With r2SCAN+U, we obtain for Li2Mn3O7 (P-1) (remark: the magnetic order is undecided) a net magnetic moment μ of 0.75 μB per atom. Calculations on Cd2 Pb1 Sm1 (P4/mmm, No. 123) with r2SCAN+rVV10 (remark: 4f moments left out) yield a net magnetic moment μ of 0.00 μB per atom. With DFT-r2SCAN, we obtain for In1 Pd3 Ti1 (C2/c, No. 15) a net magnetic moment μ of 0.00 μB per atom. Calculations on Ca2 Cl3 F1 (C2/c, No. 15) with r2SCAN+rVV10 yield a net magnetic moment μ of 0.00 μB per atom.